Task: estimate the transition-state theory on optB88-vdW//r²SCAN+rVV10 result for the reaction O-H* + MoOCl4 → O-MoCl4(OH)* on amorphous WO3 with 4.1 OH per nm² (a model of tungsten's native oxide) (1.46 nm² cell, gas at 10 Pa) (remark: r2SCAN+rVV10 missed its lab check on sticking probabilities; one patch of a glass that a learned potential made; other bonds change too; the saddle may be that of another motion; with estimated vibrations).
Answer: log k (base 10, k in s⁻¹) for the surface reaction from the adsorbed state at 250 °C 3.6

Task: estimate the LDA on r²SCAN+rVV10 geometries result for tin substituting for aluminum at the 180-degree domain wall on (11-20) in wurtzite AlN (armchair inversion domain wall, charge state q = +1, areal defect density 1/(107 Å²), flat-wall motion) (remark: not checked against measurements; uncorrected for its images' field, which can attract the wall).
Answer: barrier to the wall stepping through the defect in the more favorable direction 1.832 eV, energy barrier for the domain wall to step through the defect in the harder direction 1.832 eV, overall energy barrier for the domain wall to pass the defect, easier direction 2.062 eV and overall energy barrier for the domain wall to pass the defect, harder direction 2.062 eV

Q: What does ωB97M-V//ωB97X-D3(BJ) give for gas-phase fragmentation of the SO$_{2}$(OH)⁻ anion to SO$_{2}$⁻ and neutral OH (remark: not checked against measurements)?
A: The ΔE$_{diss}$(0 K) is 3.24 eV.

Task: estimate the DFT (LDA) result for a 4-layer stack of BN in Ab Ca Ac Cb stacking (sites labeled bottom to top, uppercase for anions and lowercase for cations) (remark: not checked against measurements).
Answer: interplanar spacing across the van der Waals gap between layers 1 and 2 from the bottom 3.224 angstrom, interplanar spacing across the van der Waals gap between layers 2 and 3 from the bottom 3.248 angstrom and interplanar spacing across the van der Waals gap between layers 3 and 4 from the bottom 3.224 angstrom

Task: estimate the DFT (r2SCAN) result for the complex formed by an interstitial nitrogen atom and a substitutional zirconium impurity at the hafnium site (N$_{i}$–Zr$_{Hf}$) in monoclinic HfO$_{2}$ (charge +2, C1 symmetry, local vibrational mode: the highest of 2) (remark: its lab check passed, but had no case like this).
Answer: harmonic frequency ω 1093 cm⁻¹ and harmonic wavenumber after ¹⁴N → ¹⁵N isotopic substitution at the defect N atom 1070 cm⁻¹

Q: What does HSE06+rVV10 on r²SCAN+rVV10 geometries give for one Mn atom on free-standing monolayer 1T-HfS2 with one S vacancy in the upper face (remark: not checked against measurements)?
A: The permeation barrier through the sheet from the upper side, relative to the adsorption site where the atom lands is 2.40 eV and the energy barrier for penetration through the sheet from below, measured from the landing site is 2.15 eV.

Q: What does ωB97M-V//ωB97X-D3(BJ) give for the gas-phase reaction Co(SiCl$_{3}$)(CO)$_{3}$⁻ → Co(CO)$_{3}$ + SiCl$_{3}$⁻ (remark: not checked against measurements; the double hybrid and the other functionals disagree)?
A: The ΔE$_{diss}$(0 K) is 2.03 eV.

Task: estimate the optB88-vdW//rev-vdW-DF2 result for BCl3 adsorbed on Ni(111) (remark: the same calculation in rev-vdW-DF2 missed its lab check).
Answer: adsorbate binding energy (negative = attractive) -1.09 eV and energy of formation from HCl(g), BH$_{3}$(g) and H$_{2}$(g) -3.52 eV

Q: What does r²SCAN-D4/SMD//B3LYP-D4 give for the aqueous cleavage of the Si-Si bond of SiH2(SiH3)-SiH3 (a cluster model of silicon) by OH⁻ with N(CH3)4⁺ (3 further explicit waters, etchant at 1 mol/L, its parts already together, associative path) (remark: this method missed its lab check; in ωB97M-V/SMD it lies below a neighboring minimum, so is no barrier from that side)?
A: The free energy of the third activated complex (H transfer) relative to the sum of the individual reactant free energies at 25 °C is 25.4 kJ mol⁻¹.

Task: estimate the DFT (r2SCAN) result for an N dangling bond (backed by three Ga) near the interface of Al2SiO5 on GaN(0001) (1.1 Å into the GaN from interface 2, the N face, (000-1), of GaN against Al2SiO5, total charge 0, reaction: among the atoms of N• + H2, a step that breaks N-H and forms N-H) (remark: one path at one site in one model; not checked against measurements).
Answer: energy of the reaction-path starting point relative to the neutral dangling bond and H$_{2}$ at infinite separation 0.21 eV, energy of the final state with respect to the neutral dangling bond plus free H$_{2}$ 0.21 eV and reaction energy at infinite separation of reactants and products -0.13 eV

Task: estimate the rev-vdW-DF2 result for solid Al(C8H13O3)3 (C8H13O3 has SMILES CC([O-])=CC(=O)OC(C)(C)C) (molecular crystal, sp. gr. P21/c, Z(primitive) = 4) (remark: the volume may be wrong, to judge by measurements).
Answer: volumetric mass density 1.288 g/cm³ and unit-cell length along the unique axis 15.895 angstrom

Q: What does DFT (r2SCAN) give for C substituting for Si at the Lomer dislocation in Si in Fd-3m, cubic (Burgers vector 1/2⟨110⟩, line along ⟨110⟩, glide plane (001), core structure: 5/7 ring, one defect per 15.4 Å of line) (remark: the crystal between the cell's cores is strongly sheared)?
A: The nearest-neighbour distance of C in the bulk, charge state 0 is 2.01 angstrom, the Löwdin charge of C in the bulk, charge state 0 is -0.77 e and the relaxation volume Ω$_{rel}$ in the bulk for charge state 0 is -25.1 Å3.